Simulation summary

Formula & Space group & Case & Method & Mean atomic volume [Å³/atom] \\
\hline
Pd2AuAgSn4 & P-3m1 & +0.5% uniaxial deformation along [0001] & HSE06 & 21.4 \\
SnGe3Si10 & R3m & - & PBEsol & 21.4 \\
Li2HPS4 & P1 & -1% uniaxial strain along [100] & PBEsol & 18.1 \\
HfCuIr2Co2Al2 & P-4m2 & - & MACE-MPA-0 (machine-learned potential) & 13.8 \\